{"compound": "amorphous-phase InGaZnO4", "system": "O atom (bonded to 1 In, 1 Ga and 1 Zn; 3.38 Å from the defect) at an O vacancy (charge 0; the missing O was bonded to 1 In and 2 Ga; nearest metals Ga at 1.9 Å, In at 2.2 Å, Ga at 3.0 Å, In at 3.0 Å and Zn at 3.5 Å)", "method": "LAK on r²SCAN geometries", "remark": "such values missed their lab check; a learned potential made the glass; includes a lasting rearrangement of the glass; the sign means little, as η is near 1", "oxygen-17 quadrupolar coupling C_Q [MHz]": -4.28}